Simulation summary

Co3Ni3Cu (space group No. 166)
functional: DFT (r2SCAN)
remark: the magnetic order is undecided
magnetization M: 1.08 Bohr magnetons per atom